DFT results

[HSE06] 2H-MoSe₂ [P6₃/mmc, no. 194], Pb(Mo) center (remark: this charge state isn't settled): nearest-neighbour distance dNN of Pb (neighbour: Se), charge 0 = 2.71 Å, Pb off-site displacement, q = 0 = 0.07 Å, nearest-neighbour distance dNN of Pb (neighbour: Se), charge -1 = 2.68 Å, Pb off-site displacement, q = -1 = 0.14 Å, nearest-neighbour distance dNN of Pb (neighbour: Se), charge -2 = 2.69 Å, Pb off-site displacement, q = -2 = 0.19 Å